DFT results

Crystal	Space group	Case	Method	Remark	ΔE_sub [eV]
Nb	Im-3m, cubic	point defect Pd(Nb), site fraction 1/32	optPBE-vdW	-	-0.69
CrZnSF5	P1	Hg substituting for Zn (4-fold site), 1 in 4	r2SCAN	-	2.44
ScLaB2O6	R-3, rhombohedral	point defect Y(La), site fraction 1/4	r²SCAN-L	doubtful: it includes the strain energy of another functional's geometry	0.12
Sr2TiRuO6	Fm-3m	K substituting for Sr, 1 in 8	PET-OMat-S (machine-learned potential)	-	2.87
minium (Pb3O4)	-	point defect Cd(Pb) (3-fold site), site fraction 1/12	N12	doubtful: it includes the strain energy of another functional's geometry	0.98
CuAs7PS7Br	P2_1/c, monoclinic	point defect Cl(Br), site fraction 1/4	MACE-MPA-0+D3(BJ) (machine-learned potential)	-	-0.16
Cu3SbSe4	I-42m	Li substituting for Cu (site 1 of 2), 1 in 12	r2SCAN	-	-1.71
Ta3AsP2	P-6m2	Bi substituting for P, 1 in 8	revTPSS	doubtful: it includes the strain energy of another functional's geometry	4.22
Ruddlesden–Popper V2Sr3O7	I4/mmm, tetragonal	point defect As(O) (site 2 of 3), site fraction 1/28	r2SCAN	doubtful: the cells may be in different spin or electronic states, so their differences needn't come from the stated change	5.63
Ge2N2O	Cm, monoclinic	point defect Na(Ge), site fraction 1/12	HSE06	doubtful: it includes the strain energy of another functional's geometry	6.77
InLaPo2	Amm2, orthorhombic	point defect Tl(In), site fraction 1/6	r²SCAN+rVV10+SOC	doubtful: it includes the strain energy of another functional's geometry	0.09
Ag2ScSr	P4/mmm, tetragonal	point defect Mg(Ag), site fraction 1/16	MACE-MPA-0 (machine-learned potential)	-	0.61
SnHfTe4	Cmc2_1, orthorhombic	point defect Bi(Te) (site 4 of 4), site fraction 1/24	r²SCAN+D3(BJ)	-	0.94
LaAgCdP2	P3m1	Ni substituting for Ag, 1 in 9	WC	doubtful: it includes the strain energy of another functional's geometry	0.31
Ti5CuSb3	P63/mcm	Ge substituting for Sb, 1 in 12	SevenNet-l3i5 (machine-learned potential)	-	-0.21
RuTaK2O6	Fm-3m, cubic	point defect Mo(Ta), site fraction 1/4	SCAN	not the ground state; doubtful: it includes the strain energy of another functional's geometry	2.39